Y2CuGa5 (I4mm) was studied in r2SCAN, where its colour CIELAB (L*) equals 85, its colour CIELAB (a*) equals -1, its colour CIELAB (b*) equals 0.00 and its colour CIELAB (C*) equals 1.
Within r2SCAN, Ba₂Cd₃In (Cm, #8) is found to have a colour CIELAB (L*) of 78, a colour CIELAB (a*) of 5, a colour CIELAB (b*) of 6 and a colour CIELAB (C*) of 7.